{"formula": "In₂S₂Se", "sg": "C2/c, No. 15", "case": "Hg_In, sublattice concentration 1/12", "xc": "DFT (PBEsol)", "substitution energy E_sub [eV]": 2.06}
{"formula": "monoclinic digallium trisulfide", "case": "Se_Ga (site 2 of 2), 8.33% Se-doped", "xc": "DFT (PBEsol)", "total spin moment ms of the cell [μ_B]": 1, "maximum atom-resolved spin moment [μ_B]": 0.196}
{"formula": "TaTi₂Sn₂Se₁₀", "sg": "P3m1, No. 156", "xc": "r2SCAN+D3(BJ)", "unit cell dimension a [Å]": 3.654, "c-axis length [Å]": 30.78}
{"formula": "Sc₃NiZn₂", "sg": "Cmmm, No. 65", "case": "(010)-oriented surface, thickness t = 6.9 Å", "xc": "HSE06 hybrid DFT", "computed band gap Eg [eV]": 0.00}
{"formula": "hexagonal BaFeO₃", "case": "V_Ba⁰ (site 1 of 2), supercell of 30 atoms", "xc": "HSE06 hybrid DFT", "remark": "doubtful: the cells may be in different spin or electronic states, so their differences needn't come from the stated change", "total spin moment ms of the cell [μ_B]": 22, "maximum atom-resolved spin moment [μ_B]": 4.005}
{"formula": "Au₂Cu₄MgZn", "sg": "C222, No. 21", "xc": "PET-MAD-S 1.6 (machine-learned potential)", "transverse wave speed cT in a polycrystalline solid [km/s]": 1.926, "Debye temperature from elastic wave velocities [K]": 267.6}
{"formula": "Mg2InBi", "sg": "Pmmn", "case": "(100) surface, 13.3 Å film", "xc": "DFT (PBEsol)", "remark": "doubtful: the cells may differ in a second way, such as a distortion that only some of them made, so their differences needn't come from the stated change", "surface energy [J/m²]": 0.41}
{"formula": "W3Ni2N", "sg": "P4132", "xc": "PBEsol+DMFT", "largest screened d-shell local moment in the paramagnetic phase [μ_B]": 0.071, "max. d-shell μ_inst [μ_B]": 1.061}
{"formula": "Zr2MoN3", "sg": "C2/m", "case": "(100) surface, 11.4 Å film", "xc": "HSE06 hybrid DFT", "E_vac − EF [eV]": 3.63}
{"formula": "HfZrS₃Te", "sg": "Pm, No. 6", "xc": "rev-vdW-DF2", "D(E) averaged from about 0.4 eV below to about 0.4 eV above EF [states/eV per atom]": 0.219}
{"formula": "SrPdAg4", "sg": "F-43m", "case": "La substituting for Sr, 1 in 4", "xc": "TPSS", "remark": "doubtful: the average over energy may be far from the value at the Fermi level itself, and can even change the other way", "D(E) averaged from about 0.4 eV below to about 0.4 eV above EF [states/eV per atom]": 0.348}
{"formula": "Hf3Cu2Al7", "sg": "C2/m", "case": "Ag substituting for Cu, 1 in 6", "xc": "HSE06 hybrid DFT", "substitution energy E_sub [eV]": 0.70}
{"formula": "Ca₂MgAu₄Ga₃", "sg": "P4̄m2, No. 115", "case": "Li_Au (site 1 of 3), sublattice concentration 1/16", "xc": "r2SCAN meta-GGA", "unit cell dimension a [Å]": 4.332, "c-axis length [Å]": 11.00, "mean dopant–neighbour distance over the 4 closest atoms [Å]": 2.641, "change in average atomic volume [%]": -0.293}
{"formula": "bismuth selenide bromide (BiSeBr)", "sg": "P6₃mc, No. 186", "case": "isolated sheet, 1L", "xc": "HSE06+D3", "cleavage energy [J/m²]": 0.18}
{"formula": "Fe4IrAl5", "case": "(110) film, about 8 Å thick, with In for the outermost Al", "xc": "HSE12", "net spin moment [μ_B/atom]": 1.12}
{"formula": "Bi₅Se₈", "sg": "F4̄3m, No. 216", "case": "(001)-oriented surface, thickness t = 17.9 Å", "xc": "HISS", "E_vac − EF [eV]": 5.50}